- CuTe2Y6 (P-62m): r2SCAN+rVV10 principal EFG component V_zz at the Cu site 5.18 ×10²¹ V/m², asymmetry parameter of the electric field gradient at Cu 0.03, Cu NQCC (absolute value) 27.6 MHz, highest Cu NQR frequency 13.8 MHz, principal EFG component V_zz at the Te site -9.59 ×10²¹ V/m², asymmetry parameter of the electric field gradient at Te 0.09
- CaFeSi2 (P2_1/m): r²SCAN principal EFG component V_zz at the Ca site 0.49 ×10²¹ V/m², asymmetry parameter of the electric field gradient at Ca 0.94, Ca NQCC (absolute value) 0.483 MHz, highest Ca NQR frequency 0.094 MHz, principal EFG component V_zz at the Fe site -5.67 ×10²¹ V/m², asymmetry parameter of the electric field gradient at Fe 0.56
- AgCu2GeS4 (I-42m): r²SCAN principal EFG component V_zz at the Ag site 4.15 ×10²¹ V/m², asymmetry parameter of the electric field gradient at Ag 0.00, principal EFG component V_zz at the Cu site -0.31 ×10²¹ V/m², asymmetry parameter of the electric field gradient at Cu 0.00, Cu NQCC (absolute value) 1.64 MHz, highest Cu NQR frequency 0.819 MHz
- Ga2Li2Pt (R-3m): r²SCAN principal EFG component V_zz at the Li site -0.08 ×10²¹ V/m², asymmetry parameter of the electric field gradient at Li 0.00, Li NQCC (absolute value) 0.074 MHz, highest Li NQR frequency 0.037 MHz, principal EFG component V_zz at the Ga site 6.21 ×10²¹ V/m², asymmetry parameter of the electric field gradient at Ga 0.00
- Au2PdSr8 (C2/m): r²SCAN principal EFG component V_zz at the Pd site -3.70 ×10²¹ V/m², asymmetry parameter of the electric field gradient at Pd 0.52, Pd NQCC (absolute value) 59.1 MHz, highest Pd NQR frequency 16.9 MHz
- Ba6Sn2NS (Fm-3m): r2SCAN+rVV10 principal EFG component V_zz at the S site 0.00 ×10²¹ V/m²
- LaPuS4Y2 (P2/m): r²SCAN principal EFG component V_zz at the La site 1.66 ×10²¹ V/m², asymmetry parameter of the electric field gradient at La 0.78, La NQCC (absolute value) 8.28 MHz, highest La NQR frequency 1.66 MHz
- H6IrNd (R-3m): r²SCAN principal EFG component V_zz at the H site 1.22 ×10²¹ V/m², asymmetry parameter of the electric field gradient at H 0.27, H NQCC (absolute value) 0.085 MHz, highest H NQR frequency 0.069 MHz
- BeCl4Rb2 (P2_1/m): r2SCAN+rVV10 principal EFG component V_zz at the Be site 0.105 ×10²¹ V/m², asymmetry parameter of the electric field gradient at Be 0.31, Be NQCC (absolute value) 0.134 MHz, highest Be NQR frequency 0.068 MHz
- In4RhY (Cmcm): r²SCAN principal EFG component V_zz at the Y site 6.14 ×10²¹ V/m², asymmetry parameter of the electric field gradient at Y 0.21, principal EFG component V_zz at the Rh site 3.60 ×10²¹ V/m², asymmetry parameter of the electric field gradient at Rh 0.02
- As2NaNiRb (Cmcm): r²SCAN principal EFG component V_zz at the As site 18.4 ×10²¹ V/m², asymmetry parameter of the electric field gradient at As 0.15, As NQCC (absolute value) 138 MHz, highest As NQR frequency 69.5 MHz
- Hf7O16Ti (P-1): r²SCAN principal EFG component V_zz at the Ti site 2.55 ×10²¹ V/m², asymmetry parameter of the electric field gradient at Ti 0.42, Ti NQCC (absolute value) 15.2 MHz, highest Ti NQR frequency 3.20 MHz
- CrRuV2 (P4/mmm): r²SCAN principal EFG component V_zz at the V site -0.12 ×10²¹ V/m², asymmetry parameter of the electric field gradient at V 0.00, V NQCC (absolute value) 0.147 MHz, highest V NQR frequency 0.032 MHz, principal EFG component V_zz at the Cr site 1.44 ×10²¹ V/m², asymmetry parameter of the electric field gradient at Cr 0.00
- Pd4Pt2Zn (C2/m): r²SCAN principal EFG component V_zz at the Zn site -0.66 ×10²¹ V/m², asymmetry parameter of the electric field gradient at Zn 0.18, Zn NQCC (absolute value) 1.95 MHz, highest Zn NQR frequency 0.582 MHz
- MnO3Zn (C2/m): r2SCAN+U principal EFG component V_zz at the Zn site 2.57 ×10²¹ V/m², asymmetry parameter of the electric field gradient at Zn 0.66, Zn NQCC (absolute value) 7.59 MHz, highest Zn NQR frequency 2.12 MHz, principal EFG component V_zz at the Mn site -0.64 ×10²¹ V/m², asymmetry parameter of the electric field gradient at Mn 0.63
- AgIn3La3 (C2/m): r²SCAN principal EFG component V_zz at the Ag site 6.40 ×10²¹ V/m², asymmetry parameter of the electric field gradient at Ag 0.15
- AtCl7Ti3 (Cm): r2SCAN+U+rVV10 principal EFG component V_zz at the At site 28.0 ×10²¹ V/m², asymmetry parameter of the electric field gradient at At 0.11
- Ca2RhSi (R3m): r2SCAN+rVV10 principal EFG component V_zz at the Rh site 5.77 ×10²¹ V/m², asymmetry parameter of the electric field gradient at Rh 0.00, principal EFG component V_zz at the Si site 5.06 ×10²¹ V/m², asymmetry parameter of the electric field gradient at Si 0.00
- Ni2RhS4 (P-1): r²SCAN principal EFG component V_zz at the Ni site -5.85 ×10²¹ V/m², asymmetry parameter of the electric field gradient at Ni 0.26, Ni NQCC (absolute value) 22.9 MHz, highest Ni NQR frequency 11.6 MHz, principal EFG component V_zz at the Rh site -2.19 ×10²¹ V/m², asymmetry parameter of the electric field gradient at Rh 0.63
- C15H5BBr2Cl4F2N2O (P-1): r2SCAN+rVV10 principal EFG component V_zz at the B site -0.189 ×10²¹ V/m², asymmetry parameter of the electric field gradient at B 0.69, B NQCC (absolute value) 0.186 MHz, highest B NQR frequency 0.100 MHz, principal EFG component V_zz at the O site 18.4 ×10²¹ V/m², asymmetry parameter of the electric field gradient at O 0.91
- Br8Ga2LiRb (R-3): r2SCAN+rVV10 principal EFG component V_zz at the Rb site 0.164 ×10²¹ V/m², asymmetry parameter of the electric field gradient at Rb 0.00, Rb NQCC (absolute value) 0.531 MHz, highest Rb NQR frequency 0.265 MHz, principal EFG component V_zz at the Li site -0.009 ×10²¹ V/m², asymmetry parameter of the electric field gradient at Li 0.00
- NiPSe (Pmn2_1): r²SCAN principal EFG component V_zz at the P site 7.72 ×10²¹ V/m², asymmetry parameter of the electric field gradient at P 0.14, principal EFG component V_zz at the Ni site 2.36 ×10²¹ V/m², asymmetry parameter of the electric field gradient at Ni 0.23, Ni NQCC (absolute value) 9.24 MHz, highest Ni NQR frequency 4.66 MHz
- Ca2GaIn3Zn4 (P-4m2): r²SCAN principal EFG component V_zz at the Ca site 1.18 ×10²¹ V/m², asymmetry parameter of the electric field gradient at Ca 0.09, Ca NQCC (absolute value) 1.16 MHz, highest Ca NQR frequency 0.248 MHz, principal EFG component V_zz at the Ga site -4.30 ×10²¹ V/m², asymmetry parameter of the electric field gradient at Ga 0.00
- C6NbTa2Ti3 (C2/m): r²SCAN principal EFG component V_zz at the Ta site -2.38 ×10²¹ V/m², asymmetry parameter of the electric field gradient at Ta 0.03, Ta NQCC (absolute value) 183 MHz, highest Ta NQR frequency 39.1 MHz, principal EFG component V_zz at the Nb site -0.77 ×10²¹ V/m², asymmetry parameter of the electric field gradient at Nb 0.26
- ClMoS3Se (P-1): r2SCAN+rVV10 principal EFG component V_zz at the Cl site 18.2 ×10²¹ V/m², asymmetry parameter of the electric field gradient at Cl 0.09, Cl NQCC (absolute value) 36.0 MHz, highest Cl NQR frequency 18.0 MHz
- ZrTaC2 (R-3m): r²SCAN principal EFG component V_zz at the Zr site 0.89 ×10²¹ V/m², asymmetry parameter of the electric field gradient at Zr 0.00, Zr NQCC (absolute value) 3.79 MHz, highest Zr NQR frequency 1.14 MHz, principal EFG component V_zz at the Ta site -4.90 ×10²¹ V/m², asymmetry parameter of the electric field gradient at Ta 0.00
- BaLa7Mg5Nb3O24 (P1): r²SCAN principal EFG component V_zz at the Ba site -8.41 ×10²¹ V/m², asymmetry parameter of the electric field gradient at Ba 0.67, Ba NQCC (absolute value) 48.0 MHz, highest Ba NQR frequency 25.7 MHz
- BiCoO6Pt (P-31c): r2SCAN+U principal EFG component V_zz at the Bi site -9.03 ×10²¹ V/m², asymmetry parameter of the electric field gradient at Bi 0.00, Bi NQCC (absolute value) 92.2 MHz, highest Bi NQR frequency 15.4 MHz, principal EFG component V_zz at the Co site 0.17 ×10²¹ V/m², asymmetry parameter of the electric field gradient at Co 0.00
- Ag8Ga6Mg (R-3): r²SCAN principal EFG component V_zz at the Mg site -1.12 ×10²¹ V/m², asymmetry parameter of the electric field gradient at Mg 0.00, Mg NQCC (absolute value) 5.40 MHz, highest Mg NQR frequency 1.62 MHz, principal EFG component V_zz at the Ga site -4.01 ×10²¹ V/m², asymmetry parameter of the electric field gradient at Ga 0.02
- LiTaO3 (P4mm): r²SCAN principal EFG component V_zz at the Li site 0.199 ×10²¹ V/m², asymmetry parameter of the electric field gradient at Li 0.00, Li NQCC (absolute value) 0.192 MHz, highest Li NQR frequency 0.096 MHz, principal EFG component V_zz at the Ta site -1.07 ×10²¹ V/m², asymmetry parameter of the electric field gradient at Ta 0.00
- N2OZr2 (Cc): r²SCAN principal EFG component V_zz at the O site -2.10 ×10²¹ V/m², asymmetry parameter of the electric field gradient at O 0.50, O NQCC (absolute value) 1.30 MHz, highest O NQR frequency 0.374 MHz
- Tl4FeF6 (P4/mnc): r2SCAN+U principal EFG component V_zz at the Tl site 9.49 ×10²¹ V/m², asymmetry parameter of the electric field gradient at Tl 0.88, principal EFG component V_zz at the Fe site 16.1 ×10²¹ V/m², asymmetry parameter of the electric field gradient at Fe 0.00